Calculated properties

YIn<sub>3</sub>Ga<sub>3</sub>AlN<sub>8</sub> [Pm, No. 6] | HSE06 (remark: doubtful: it includes the strain energy of another functional's geometry) | enthalpy of mixing ΔH<sub>mix</sub> from the Pm end members In<sub>4</sub>Ga<sub>3</sub>AlN<sub>8</sub> and Y<sub>4</sub>Ga<sub>3</sub>AlN<sub>8</sub> 7.786 meV per atom